{"formula": "tetragonal LaPdHgGa2", "sg": "I-4m2", "xc": "DFT-PBEsol", "electronic DOS in a window of about ±0.2 eV centered on the Fermi energy [states/eV per atom]": 0.629, "G_Hill [GPa]": 31.09, "VRH Young's modulus [GPa]": 84.05, "elastic stiffness coefficient c11 [GPa]": 131.9, "elastic stiffness coefficient c12 [GPa]": 61.06, "elastic stiffness coefficient c13 [GPa]": 83.94}
{"formula": "orthorhombic NbRuNiCu", "sg": "Pmmm", "xc": "LDA (VWN)", "electronic DOS in a window of about ±0.2 eV centered on the Fermi energy [states/eV per atom]": 0.288, "mean Fermi velocity ⟨v_F⟩ [10⁵ m/s]": 3.601}
{"formula": "AgCuAl2", "sg": "Cmme", "case": "on the lattice of IrCuAl2", "xc": "DFT-PBEsol", "electronic DOS in a window of about ±0.2 eV centered on the Fermi energy [states/eV per atom]": 0.318}
{"formula": "TbCo2B2", "sg": "I4/mmm", "xc": "PBEsol+SOC", "remark": "not the ground state", "electronic DOS in a window of about ±0.2 eV centered on the Fermi energy [states/eV per atom]": 1.335, "max. atomic spin moment m_s [μ_B]": 5.775, "magnitude of the largest atomic orbital magnetic moment [μ_B]": 1.392}